DFT results

## CdZnO2 (R-3m, #166)
DFT (PBE) results
transverse speed of sound in a polycrystal: 2.897 km/s
elastic Debye temperature: 426.3 K

## brookite TiO2 (Pbca), +1.6% biaxial strain in the (010) plane, other dimensions held
GFN1-xTB (tight binding) results
hole mass (harmonic mean over directions): 3.610 m_e
energy relative to the unstrained cell: 4.663 meV/atom
mean in-plane stress, positive in tension: 4.672 GPa
measured: unstrained TiO2 (anatase, I41/amd): hole mass = 0.8 m_e (298 K)

## MnCuTe2 (P4/mmm, #123)
r2SCAN meta-GGA results
spin polarisation near the Fermi level: 16.71 %
largest spin moment on one atom: 4.209 μB

## perovskite SrVO3, ferromagnetic
PW91 results
density of states within about 0.4 eV of the Fermi level: 0.346 states/eV per atom
spin polarisation near the Fermi level: 22.16 %

## WZ AlAs, uniaxial strain ε = +1.5% along [1-100]
HSE06 hybrid DFT results
calculated band gap: 2.27 eV
measured: unstrained AlAs (F-43m): band gap = 2.16 eV (298 K)

## NaBiZr2O6 (P4/mmm), on the lattice of NaBiTi2O6
WC results
calculated smallest direct gap: 2.596 eV

## Ag5CuSn2 (Pm, #6)
DFT (PBEsol) results
density of states within about 0.2 eV of the Fermi level: 0.271 states/eV per atom

## AlB3N4 (Pmm2), at 1.5 GPa
rev-vdW-DF2 results
calculated band gap: 2.71 eV

## SrCaZr2O6 (Imm2, #44), in the SrCaRu2O6 lattice
r2SCAN+rVV10 results
calculated smallest direct gap: 4.478 eV

## Al3FeCo2Ni2 (I4mm, #107), uniaxial strain ε = -0.8% along [100]
DFT (PBE) results
density of states within about 0.2 eV of the Fermi level: 0.502 states/eV per atom
spin polarisation near the Fermi level: -17.91 %
largest spin moment on one atom: 2.770 μB

## MgZnTe2 (P3m1, #156), biaxially strained by +1.2% in the (0001) plane
DFT-LDA results
calculated band gap: 1.43 eV

## In5P3As2 (I-4m2), +0.5% uniaxial strain along [100]
GFN1-xTB (tight binding) results
energy relative to the unstrained cell: 0.124 meV/atom
uniaxial stress, positive in tension: 0.291 GPa

## Ag2CdSiSe4 (I-4, #82)
PBE+D3(BJ) results
formation energy: -0.30 eV per atom

## MnTiCl6, sheet, -2.4% biaxial strain in its plane
CHGNet 0.3.0 (machine-learned potential) results
energy relative to the unstrained cell: 4.185 meV/atom
mean in-plane stress, positive in tension: -0.651 N/m

## La5LuO9 (R3)
HSE06 hybrid DFT results
calculated smallest direct gap: 5.519 eV

## HfO2 (Pca21, #29), biaxially strained by +3% in the (001) plane
DFT-LDA results
remark: doubtful
hole mass (harmonic mean over directions): 1.963 m_e

## Pt2Ge (Pnma, #62)
vdW-DF-cx results
density of states within about 0.4 eV of the Fermi level: 0.242 states/eV per atom

## T2-Ta5B2Si (I4/mcm)
r2SCAN meta-GGA results
formation energy: -0.72 eV per atom

## TiSiC2 (R3m), +2% biaxial strain in the (0001) plane, other dimensions held
WC results
hole mass (harmonic mean over directions): 1.363 m_e

## YGa2Al3N6 (Cm, #8)
DFT-LDA results
remark: doubtful
hole mass (harmonic mean over directions): 2.264 m_e

## LiLaRu2O6 (Imm2)
optB88-vdW results
net magnetic moment: 0.23 μB per atom

## In2AlPAs2 (Cm), +1.6% uniaxial strain along [010]
B3LYP results
calculated smallest direct gap: 1.951 eV

## Sr4ZrTi3O12 (Pmmm, #47), biaxially strained by +1% in the (010) plane
MS2 results
calculated band gap: 2.35 eV

## NiZnO2 (P-4m2, #115)
DFT (PBEsol) results
remark: not the ground state
net magnetic moment: 0.00 μB per atom